Simulation summary

formula, symmetry, method, bulk modulus B [GPa]
Sn4PbMgS6, P2/m, r²SCAN, 52